Computed values

1. trigonal CrCo3Sb4 (space group P-3m1, no. 164), parallel spin alignment: DFT (LDA) magnetization M 0.4 Bohr magnetons per atom
2. hexagonal LaFe2Sn (space group P6_3/mmc, no. 194): MGGAC magnetization M 1.1 Bohr magnetons per atom
3. cubic KFeO3 (space group Pm-3m, no. 221), parallel spin alignment: mBEEF magnetization M 0.9 Bohr magnetons per atom
4. K2FeRuO6 (space group R3m), -0.5% uniaxial strain along [0001]: DFT-HSE06 magnetization M 0.2 Bohr magnetons per atom
5. tetragonal Sc5CoGa4 (space group P4/mmm, no. 123), (001) biaxial strain, ε = -3%: DFT (LDA) magnetization M 0.0 Bohr magnetons per atom
6. Rb2MnFeC6N6 (space group Fm-3m), -1% uniaxial strain along [111]: DFT-PBEsol magnetization M 0.1 Bohr magnetons per atom
7. tetragonal NpRu2Ge2 (space group I4/mmm, no. 139): DFT-r2SCAN magnetization M 0.8 Bohr magnetons per atom
8. monoclinic ZrVS3Se (space group Pm, no. 6), -1.5% uniaxial deformation along [010]: r²SCAN+rVV10 magnetization M 0.2 Bohr magnetons per atom